Computed values

According to r2SCAN, Re3Fe2 (P4_132) has a mean Bader charge (Re) of -0.08 e and a mean Bader charge (Fe) of 0.11 e. According to r2SCAN+rVV10, Bi2ZnF12 (P-1) has a mean Bader charge (Bi) of 3.01 e, a mean Bader charge (Zn) of 1.58 e and a mean Bader charge (F) of -0.63 e.